Simulation summary

With rev-vdW-DF2, we obtain for in-plane Mo_Te + V_Te pair in a suspended 2H-MoTe2 monolayer (remark: the same atoms are lower as another defect; not checked against measurements) a binding energy of the complex (neutral defects, positive means attraction) of 0.34 eV. With harmonic transition-state theory on r2SCAN+rVV10//rev-vdW-DF2, we obtain for the reaction MoOCl4* → MoCl4* + O* on Si-terminated hexagonal MoSi2(10-11) (remark: the same calculation in rev-vdW-DF2 missed its lab check on barriers; it probably has a faster way to split; only an estimate, as no saddle converged; further bonds break past the saddle) a base-10 logarithm of the forward reaction rate constant in s⁻¹ at 200 °C of 4.5, a base-10 logarithm of the forward reaction rate constant in s⁻¹ at 300 °C of 6.0, a base-10 logarithm of the forward reaction rate constant in s⁻¹ at 400 °C of 7.1 and a log10 of the reactive uptake coefficient per gas-surface collision at T = 300 °C of 0.0. Calculations on Sb on Sn's site beside a vacancy of S in free-standing monolayer 1T-SnS2 with rev-vdW-DF2 yield a most stable charge state for EF at midgap of 1 e. With PBEsol ΔSCF on r2SCAN+rVV10 geometries, we obtain for a C atom (in CH; bonded to H, and to 3 Rh of the surface) of reacted CH2 (split into CH (on Rh) and H (on Rh)) on adsorbate-free Rh(111) (areal coverage of 1.01 per square nanometer) (remark: not checked against measurements; other products may be lower) a shift in C 1s core ionisation energy (binding energy plus adsorbate-free surface work function) relative to carbon attached to 4 H in CH4 gas of -1.94 eV. With PBE0-D3(BJ)//ωB97X-D3(BJ), we obtain for gaseous Si(iPr)F3 (name: trifluoro(isopropyl)silane) (remark: not checked against measurements) a vertical ionization energy of 11.14 eV and an IE_ad of 10.06 eV. Calculations on gaseous InF(C2H5)2 with rev-vdW-DF2//r2SCAN+rVV10 (remark: only r2SCAN+rVV10 has a lab check's verdict) yield a dimerization energy per dimer, negative if bound of -1.78 eV. With transition-state theory on ωB97M-V//PBE0-D3(BJ), we obtain for the gas-phase reaction ZnI2 + H2S → ZnI(SH) + HI (remark: not checked against measurements; the barrier from the reactants' complex may be much higher) a log10 of the rate per molecule in s⁻¹ at a co-reactant partial pressure of 100 Pa and 200 °C of -2.8, a log10 of the rate per molecule in s⁻¹ at a co-reactant partial pressure of 100 Pa and 300 °C of -1.6 and a log10 of the rate per molecule in s⁻¹ at a co-reactant partial pressure of 100 Pa and 400 °C of -0.7. With LAK on r2SCAN geometries, we obtain for an O atom (bonded to 2 In, 1 Ga and 1 Zn; 2.96 Å from the defect) at interstitial H (charge -1; as H on metal; nearest metals Zn at 1.7 Å, Zn at 1.8 Å, Zn at 2.7 Å, Zn at 3.1 Å and Zn at 3.2 Å) in amorphous InGaZnO_x (In/Ga/Zn molar ratio 5/1/6) (remark: such values missed their lab check; a learned potential made the glass; usually not the lowest form at this charge) an oxygen-17 quadrupolar coupling C_Q of -2.47 MHz. With transition-state theory on r2SCAN+rVV10, we obtain for a Sn monomer on Mo(110) (remark: this method missed its lab check on barriers) a k_hop per path along the easiest direction (T = 25 °C) of 48000 s⁻¹, a k_hop per path along the easiest direction (T = 100 °C) of 1.6e+06 s⁻¹, a k_hop per path along the easiest direction (T = 250 °C) of 9.1e+07 s⁻¹ and a k_hop per path along the easiest direction (T = 400 °C) of 8.5e+08 s⁻¹. With ωB97M-V//ωB97X-D3(BJ), we obtain for the gas-phase dissociation OSiMe3 → Si(O)Me2 + CH3 (parent molecule: trimethylsiloxyl radical) (remark: not checked against measurements) a 0 K bond dissociation energy of 1.11 eV. Calculations on the reaction O-H* + AlCl3 → O-AlCl2* + HCl on methylated amorphous SiO2 (a model of SiOCH), with 2.8 Si-CH3 and 1.4 OH per nm² (1.45 nm² cell, gas at 10 Pa) with transition-state theory on r2SCAN+rVV10 (remark: this method missed its lab check on sticking probabilities; a lower path may exist; one patch of a glass that a learned potential made; the slab may have a lower form) yield a log10 of the net rate per site in s⁻¹ at 150 °C, ignoring competing reactions of 3.4, a log10 of the net rate per site in s⁻¹ at 250 °C, ignoring competing reactions of 4.3, a log10 of the net rate per site in s⁻¹ at 350 °C, ignoring competing reactions of 4.2 and a log10 of the net rate per site in s⁻¹ at 450 °C, ignoring competing reactions of 4.0. With r2SCAN+rVV10, we obtain for the reaction Ru(PhEt)(Et-chd) → Ru(PhEt)* + Et-chd* (Ru(PhEt)(Et-chd) = (1-ethyl-1,4-cyclohexadiene)(ethylbenzene)ruthenium) at a full inhibitor layer of trimethoxy(propyl)silane (bound by Si(nPr)(OMe)3 → SiC6H15O3* + ½ H2; 1.9 per nm²), less one molecule per cell, on clean ruthenium (0001) surface (simulation cell cross-section 1.57 nm²) (remark: not checked against measurements) a reaction energy from the separated reactants to the adsorbed products of -2.64 eV. With r2SCAN+rVV10, we obtain for a free-standing (101) slab of polar orthorhombic (Pca21) HfO2 with 12 cation layers (polarization along the c axis, (1×2) surface cell, 1 O²⁻ added to the positive side and 1 removed from the negative side per 73 Å²) (remark: not checked against measurements) an effective coordination number CN_eff for cation plane 1, starting from the surface with positive polarization charge of 4.9, an effective coordination number CN_eff for cation plane 2, starting from the surface with positive polarization charge of 6.2, an effective coordination number CN_eff for cation plane 3, starting from the surface with positive polarization charge of 6.8, an effective coordination number CN_eff for cation plane 4, starting from the surface with positive polarization charge of 6.8, an effective coordination number CN_eff for cation plane 5, starting from the surface with positive polarization charge of 6.8 and an effective coordination number CN_eff for cation plane 6, starting from the surface with positive polarization charge of 6.8. Calculations on C2H4 adsorbed on the Mo/N-terminated (001) surface of β-Mo2N with RPBE//rev-vdW-DF2 (remark: the same calculation in rev-vdW-DF2 missed its lab check) yield an adsorption energy E_ads (negative = bound) of -0.49 eV and a formation energy (reference species: CH4(g), H2(g)) of 1.93 eV. With r2SCAN+rVV10 on rescaled PBEsol geometries, we obtain for the ledge along [010] on the (100) surface terminated by the Al layer of AlRu in Pm-3m (unreconstructed, one layer high, from the vicinal (201) surface with terraces 6.0 Å wide, second lowest-energy edge termination in PBEsol at midway chemical potentials, whose least coordinated atom is Al with 8 neighbours, with 0.5 fewer Al atoms per period than the crystal and its terraces would have) (remark: this method missed its lab check) a formation energy per step period at the center of the chemical potential range bounded by the pure elements of 1232 meV, a step energy per unit length at chemical potentials midway between the pure-element limits of 413.3 meV/Å, a step energy per repeat unit under Ru-rich conditions (Δμ_Ru = 0 relative to elemental Ru) of 882 meV and a step energy per repeat unit under Al-rich conditions (Δμ_Al = 0 relative to elemental Al) of 1582 meV. Calculations on an isolated pair of neutral Al and Sc atoms (lowest electronic state found, spin-unrestricted) with scalar-relativistic r2SCAN yield an expectation value of the S² operator with the atoms 1 Å apart of 6.11, an expectation value of the S² operator with the atoms 1.1 Å apart of 2.45, an expectation value of the S² operator with the atoms 1.2 Å apart of 0.00, an expectation value of the S² operator with the atoms 1.3 Å apart of 0.00, an expectation value of the S² operator with the atoms 1.4 Å apart of 0.00 and an expectation value of the S² operator with the atoms 1.5 Å apart of 0.00.